DFT results

1. individual Sn atom on the (110) surface of Nb: r2SCAN+rVV10 shortest interatomic distance to Nb at the top of the lowest hopping barrier 2.81 angstrom, z_TS − z_top(clean) for the lowest-barrier hop 2.26 angstrom, Bader partial charge at the lowest-barrier hop's transition state -0.37 e, unsigned Hirshfeld spin moment of the adatom in the transition state for the easiest hop 0.00 μB